First-principles data

1. the gas-phase reaction WO2F2 → WOF2 + O: r²SCAN+rVV10//PBE0-D3(BJ) (remark: not checked against measurements) heat of reaction, ΔH, at 298 K 710.2 kJ/mol
2. gas-phase reaction GaH2(vinyl) → GaH + C2H4: CCSD(T)//PBE0-D3(BJ) (remark: not checked against measurements) ΔrH(298 K) 55.5 kJ/mol
3. gas-phase reaction C2H6 → 2 CH3: PBE0-D3(BJ) heat of reaction, ΔH, at 298 K 372.0 kJ/mol, molar reaction entropy at 298 K, 1 bar 162 J/(mol K)
4. gas-phase formation of RhHCl2 and BH2Cl from RhCl3 and BH3 via ligand exchange: PW6B95-D3(BJ)//ωB97X-D3(BJ) (remark: not checked against measurements; a ground state's spin is unsure) reaction enthalpy ΔH_r (298 K) -118.0 kJ/mol
5. gas-phase reaction AsH2(tBu) → AsH + isobutane: ωB97M-V//PBE0-D3(BJ) (remark: not checked against measurements) ΔrH(298 K) 123.2 kJ/mol, free energy change ΔG for the reaction at 298 K, 1 bar 80 kJ/mol, free energy change ΔG for the reaction at 500 K, 1 bar 50 kJ/mol, free energy change ΔG for the reaction at 700 K, 1 bar 22 kJ/mol
6. gas-phase reaction Al(EtCp)I2 → Al(EtCp)I + I: ωB97M(2)//PBE0-D3(BJ) (remark: not checked against measurements) heat of reaction, ΔH, at 298 K 315.8 kJ/mol
7. the gas-phase reaction Al(CH3CH(CH3)O)(CH3)2 + Si(O)(OSiH3)2 → Al(OSi(CH3)(OSiH3)2)(CH3CH(CH3)O)(CH3), second reactant: a molecular model of a silanone, which is an Si=O; surface modeled: silica: PW6B95-D3(BJ)//ωB97X-D3(BJ) (remark: not checked against measurements; the new group bends back onto the metal, which a surface may not allow) reaction enthalpy ΔH_r (298 K) -375.2 kJ/mol
8. gas-phase reaction SnH3(NMe2) → SnH2 + HNMe2: ωB97M-V//PBE0-D3(BJ) (remark: not checked against measurements) ΔrH(298 K) 64.6 kJ/mol, free energy change ΔG for the reaction at 298 K, 1 bar 20 kJ/mol, free energy change ΔG for the reaction at 500 K, 1 bar -11 kJ/mol, free energy change ΔG for the reaction at 700 K, 1 bar -40 kJ/mol